DFT results

Within r²SCAN, Hf15TcO32 (Cm) is found to have a volume per atom of 9.9 Å³ per atom.
Within r²SCAN, the (100) surface of Mo2CuAl5 (P4/mmm) is found to have a specific surface energy of 2.16 J/m^2.
Within r²SCAN, Fe₇Co₂₄Sb (Pm-3m) is found to have a shear modulus of 67 GPa and a modulus of elasticity in tension of 180 GPa.
Within r2SCAN+rVV10, a (102) slab of ScZr₂Sb (P4₂/mmc) is found to have a specific surface energy of 1.48 J/m^2.
Within r2SCAN+D4, Bi₂O₂(TeO₃) (Aem2) is found to have an exfoliation energy (E_exf) of 35.4 meV/Å².
Tl₂HgSnSe₄ (I-42m) was studied in r²SCAN, where its r2SCAN-calculated ε_inf equals 9.26.
Within r²SCAN, a (001) slab of Ca₂₃MgSn₄O₃₂ (Cmmm) is found to have a specific surface energy of 0.79 J/m^2.
Within r²SCAN, V_Te⁰ in AgAlGeTe₄ (I-4) (Te-rich) is found to have a defect formation enthalpy ΔHf of 1.84 eV.